Computed values

| Crystal | Symmetry | Case | Method | Remark | Result |
|---|---|---|---|---|---|
| Cu4PbSrO6 | C2/m | uniaxial strain ∥ [100]: -3% | GAM | - | strain energy E_s 6.450 meV/atom; applied uniaxial stress (σ > 0 for tension) -4.689 GPa |
| Al2CuNi | Imm2 | (001) biaxial strain, ε = +1% | EAM (force field) | doubtful: it relaxed to a cell whose proportions differ from the given one's by over 8% | strain energy E_s 0.882 meV/atom; mean in-plane stress σ_∥ (positive = tensile) 0.964 GPa |
| m-zirconium(IV) oxide | - | +2.25% shear deformation between [100] and [010] | DFT-PBEsol | - | strain energy E_s 2.409 meV/atom; shearing stress (τ) 2.947 GPa |
| Co3Ag3Mo2 | Amm2 | uniaxial strain ∥ [010]: +3% | PET-OMat-S (machine-learned potential) | - | strain energy E_s 4.614 meV/atom; applied uniaxial stress (σ > 0 for tension) 2.983 GPa |
| Cu2SrO2 | I41/amd | (110) biaxial strain, ε = +1% | PET-OMAD-S (machine-learned potential) | - | strain energy E_s 1.046 meV/atom; mean in-plane stress σ_∥ (positive = tensile) 1.207 GPa |
| Co3AlRu3 | R3m | uniaxial strain ∥ [0001]: -2.4% | SevenNet-0 (machine-learned potential) | not the ground state | strain energy E_s 5.315 meV/atom; applied uniaxial stress (σ > 0 for tension) -5.440 GPa |
| Ga6InSb5As2 | R3m | (0001) biaxial strain, ε = -3% | SevenNet-0 (machine-learned potential) | - | strain energy E_s 12.95 meV/atom; mean in-plane stress σ_∥ (positive = tensile) -2.479 GPa |
| C2N4O4S3 | C2/c | (001) biaxial strain, ε = -2% | rVV10 | - | strain energy E_s 1.265 meV/atom; mean in-plane stress σ_∥ (positive = tensile) -0.725 GPa |
| NbTiN2 | P4/mmm | +1.6% biaxial strain parallel to (001), zero out-of-plane strain | vdW-DF-cx | doubtful | strain energy E_s 11.66 meV/atom |
| K2Ti4O9 | C2/m | -1.2% uniaxial strain along [010] | DFT-r2SCAN | - | strain energy E_s 1.089 meV/atom; applied uniaxial stress (σ > 0 for tension) -2.192 GPa |
| NbCa2N3 | C2/c | (010) biaxial strain, ε = -2% | SevenNet-l3i5+D3(BJ) (machine-learned potential) | - | strain energy E_s 5.916 meV/atom; mean in-plane stress σ_∥ (positive = tensile) -3.082 GPa |
| W3MoNb12 | I4/mmm | (001) biaxial strain, ε = -0.5% | MACE-MPA-0 (machine-learned potential) | - | strain energy E_s 1.032 meV/atom; mean in-plane stress σ_∥ (positive = tensile) -1.905 GPa |